formula, system, functional, remark, "IS energy referenced to the separated reactants, neutral site and gas-phase HF [eV]", ΔETS vs. neutral site + HF(g) [eV]
regular Si-O bond near the interface of monoclinic HfO2(001) on amorphous SiO2, "0.6 Å into the amorphous SiO2 from interface 1, total charge 0, reaction: Si-O + HF → Si-F + H-O", r2SCAN+rVV10, one path at one site in one model; the bonds that change differ from those named; an end point may not be fully relaxed; not checked against measurements, -0.58, 1.01